DFT results

According to r2SCAN+rVV10 shifted to the HSE06 gap, rhombohedral Tl2PbTe2O6 (R-3m, No. 166) has an index of refraction at 589 nm for light polarized perpendicular to the c-axis of 2.33 and a refractive index n in the crystallographic c direction at λ = 589 nm of 2.29.